transition-state theory on rev-vdW-DF2//r²SCAN+rVV10 (no better than guessing on published processes) predicts that the initial uptake of trimethylaluminium after the inhibitor acetic acid (100 Pa; a full layer wherever it stays) on clean Cu(111) compared with amorphous Al2O3 with an OH density of 7.2 nm⁻² (partial pressure of the precursor: 10 Pa) (remark: this method missed its lab check on sticking probabilities; first steps on ideal surfaces, not a film's selectivity; one patch of a glass that a learned potential made; the slab has a lower form; this approach missed its lab check on selectivity; uptake on Al2O3 is rough; uptake on Cu(111) is rough) has a log10(R_Cu(111)/R_Al2O3) for uptake at 150 °C of 2.4 and a log10(R_Cu(111)/R_Al2O3) for uptake at 250 °C of 2.2.